Calculations on L12 Pd₃Fe (at 5 GPa) with hybrid DFT (HSE06) yield a magnetic moment per atom of 1.14 Bohr magnetons per atom. As measured, Pd3Fe (Cu3Au type (L1_2), Pm-3m) at ambient pressure has a saturation moment per atom of 0.975 μB. Calculations on tetragonal Ni₅Fe₂Cr (I4/mmm) with PBEsol+SOC (remark: doubtful) yield a magnetic moment per atom of 0.65 Bohr magnetons per atom. Calculations on trigonal AlCr₂ (P3̄m1) (spins parallel) with DFT-PBEsol yield a magnetic moment per atom of 0.00 Bohr magnetons per atom. With DFT-PBEsol, we obtain for tetragonal AlFeLa₂O₆ (P4/mmm) a magnetic moment per atom of 0.13 Bohr magnetons per atom. With AM05, we obtain for orthorhombic PdFe₃ (Pmmn) a magnetic moment per atom of 2.15 Bohr magnetons per atom. Calculations on hexagonal Ir₃V₃Ge₂Si (P6̄2m) (on the lattice of Nb3Ir3Ge2Si) with DFT (r2SCAN) yield a magnetic moment per atom of 0.67 Bohr magnetons per atom. With rev-vdW-DF2, we obtain for HfTiVS6 (P312) a magnetic moment per atom of 0.11 Bohr magnetons per atom. Calculations on monoclinic Co₇Li₄O₁₆ (P2₁) with DFT (r2SCAN) (remark: doubtful: two programs disagree under PBEsol) yield a magnetic moment per atom of 0.41 Bohr magnetons per atom. With AM05, we obtain for cubic AgTi (Pm3̄m) (on the lattice of TiRu) (remark: doubtful) a magnetic moment per atom of 0.21 Bohr magnetons per atom. Calculations on MnGeO2 (Cmc21) with SCAN+rVV10 yield a magnetic moment per atom of 0.00 Bohr magnetons per atom. With DFT-PBEsol, we obtain for rhombohedral FeAlAu₂O₄ (R3̄m) a magnetic moment per atom of 0.12 Bohr magnetons per atom. With DFT-PBEsol, we obtain for monoclinic Ni₅Cu₅Co₂ (C2/m) (+0.75% biaxial strain in the (001) plane) a magnetic moment per atom of 0.46 Bohr magnetons per atom.